DFT results

| formula | symmetry | system | observed | functional | remark | total (electronic + ionic) dielectric constant |
|---|---|---|---|---|---|---|
| Na2TlBiI4Br2 | P1, No. 1 | - | - | r2SCAN | - | 12.9 |
| cadmium metavanadate (CdV2O6) | Amm2, No. 38 | - | - | PBEsol | - | 13.9 |
| MgCdZn2S4 | P-42m | - | - | r2SCAN | - | 8.1 |
| ordered Mg0.2Cd0.8O | I-4, No. 82 | - | - | r2SCAN+D4 | doubtful | 9.8 |
| MgCaO2 | R-3m, No. 166 | - | - | r2SCAN | - | 12.8 |
| ordered Mg0.25Zn0.75GeO3 | C2, No. 5 | - | - | r2SCAN | - | 10.1 |
| lanthanum(III) oxide (La2O3) | Pnma, No. 62 | - | La2O3 (phase not stated): static permittivity = 30 (gate dielectric material) | r2SCAN | - | 38.4 |
| Cs3Rb2AgSb2 | R-3m, No. 166 | - | - | r2SCAN | - | 12.6 |
| RbKAuSb | P21/m, No. 11 | in the RbKAuAs lattice | - | r2SCAN | doubtful | 10.3 |
| ordered Mg0.5Cd0.5S | I-42d, No. 122 | - | - | LDA+U | - | 7.8 |
| LaBiO2Se | P21/m, No. 11 | - | - | r2SCAN | - | 28.6 |
| CsKPdICl3 | Pm, No. 6 | - | - | PBEsol | doubtful | 5.7 |
| CaGaAsO | P63mc, No. 186 | - | - | r2SCAN | - | 13.1 |
| Rb2Sc2F4Br3Cl | I4mm, No. 107 | -4.5% equibiaxial strain in (001), other strain components zero | - | r2SCAN | - | 7.4 |
| Na5HBr3F | Cm, No. 8 | - | - | r2SCAN | - | 11.7 |
| NbFeAs | F-43m, No. 216 | - | - | PBEsol | - | 40.5 |
| α-cristobalite gallium orthophosphate | - | - | GaPO4 (alpha-quartz type, P3121): static permittivity = 6.6 (single crystal, along c, 298 K, clamped) | GAM | - | 5.1 |
| CdAlSbSe | R3m, No. 160 | - | - | r2SCAN | doubtful | 11.0 |
| ThOsH6 | R-3m | at 6 GPa | - | r2SCAN | - | 36.5 |
| Ca2BeN2 | I4/mmm, No. 139 | in the Sr2BeN2 lattice | - | r2SCAN | doubtful | 38.1 |
| Cu3PS4 | Pmn21 | -0.8% biaxial strain in the (001) plane | - | PBEsol | doubtful | 11.3 |
| rubidium hexabromotitanate(IV) (Rb2TiBr6) | Fm-3m, No. 225 | - | - | PBEsol | - | 9.9 |
| RbYIn2Br6 | R3 | on the lattice of RbYIn2Cl6 | - | PBEsol | - | 9.9 |
| Na2CaSnSTe3 | Cm, No. 8 | - | - | PBEsol | doubtful | 8.1 |
| AgTl2GaF6 | P-3m1, No. 164 | - | - | PBEsol | - | 17.6 |
| Sr2LaAgF8 | I4/mmm, No. 139 | - | - | PBEsol | - | 8.8 |
| RbAuSe | Cmcm | - | - | r2SCAN | - | 7.9 |
| Lu5YO9 | P31m, No. 157 | - | - | PBEsol | - | 20.5 |
| aluminium oxide (Al2O3) | Pnma, No. 62 | - | Al2O3 (phase not stated): static permittivity = 10 (alumina) | PBEsol | - | 6.6 |
| NaMg2AlS4 | I-42m | +1.2% biaxial strain in the (100) plane | - | r2SCAN | - | 6.4 |
| gallium orthoniobate (GaNbO4) | I-4, No. 82 | - | - | PBEsol | - | 4.3 |
| Ba2CN2Br2 | C2/m, No. 12 | -1% (001) biaxial strain | - | r2SCAN | - | 7.7 |